First-principles data

With r²SCAN+SOC, we obtain for AgCu3Mg2Ca6 (I4mm, tetragonal) an enthalpy of formation of -0.1 eV per atom. Calculations on Rb2CdZnF6 (Fm-3m) with DFT-PBEsol yield an enthalpy of formation of -2.5 eV per atom.